According to MACE-MPA-0 (machine-learned potential), Zr₂HfGeSe₈ (No. 25) has a ΔEf of -0.9 eV atom⁻¹.